First-principles data

- BaAu11Al in C2/m: r²SCAN states at Fermi level with spin-orbit coupling 0.27 per eV per atom
- WNiPt6 in I4/mmm: r²SCAN states at Fermi level with spin-orbit coupling 0.66 per eV per atom, cohesive energy with spin-orbit coupling 5.55 eV/atom
- TlCuSbTe3 in P21/m: r2SCAN+rVV10 states at Fermi level with spin-orbit coupling 0.38 per eV per atom
- LaCeRu2Sn2 in Cm: r²SCAN states at Fermi level with spin-orbit coupling 0.49 per eV per atom
- YScPtCu in Amm2: r²SCAN states at Fermi level with spin-orbit coupling 0.65 per eV per atom, cohesive energy with spin-orbit coupling 5.06 eV/atom
- plutonium (Pu) in P63/mmc: r²SCAN states at Fermi level with spin-orbit coupling 2.37 per eV per atom
- Ca6PdPt5 in Cmmm: r²SCAN states at Fermi level with spin-orbit coupling 0.24 per eV per atom
- HfTi2Ga4 in I4/mmm: r²SCAN states at Fermi level with spin-orbit coupling 0.61 per eV per atom